crystal; space group; case; theory; remark; result
Mn2FeGa; Fm-3m; (110) slab, 8.2 Å film; HSE12; doubtful; work function 4.3 eV
lanthanum copper oxide; Cmce; substitutional Al impurity at the Cu site, 1 in 4; PET-OMat-S (machine-learned potential); -; substitutional energy -5.1 eV
Mg3PdCu; Cmcm; -; MS-PBEl; doubtful: it includes the strain energy of another functional's geometry; E_form -0.3 eV/atom
CeRu2P2; I4/mmm; (100) slab, 8.0 Å film; r²SCAN; -; work function 3.8 eV